Formula & System & Method & Remark & Lattice constant along the armchair axis [Å] & Lattice constant along the zigzag axis [Å] & Thickness between its outer atomic planes [Å] & Polar displacement of the metals along the armchair axis [Å] & In-plane 2D polarization [pC/m] & Effective charge of a metal atom over its polar displacement [e] \\
\hline
two-dimensional GeSe monolayer with the SnS-type lattice & subjected to +2% biaxial strain, after structural optimization of a polar input geometry & PBEsol & not checked against measurements & 4.152 & 4.022 & 2.59 & 0.313 & 312 & 5.2 \\